HSE06 predicts that an As DB [one Al, one Ga, one In back-bonded] near the Al<sub>2</sub>O<sub>3</sub>/As-terminated In<sub>0.5</sub>Ga<sub>0.5</sub>As(001) interface (1.0 Å into the In0.5Ga0.5As from interface 2, the lower As-terminated (001) face of In0.5Ga0.5As against Al2O3, total charge 0, reaction: As-H + HCl → As-Cl + H2) (remark: one path at one site in one model; an end point may not be fully relaxed; not checked against measurements) has an energy of the initial state relative to the neutral passivated site alone and HCl in the gas of 1.56 eV and a reaction energy from separated reactants to separated products of 0.43 eV.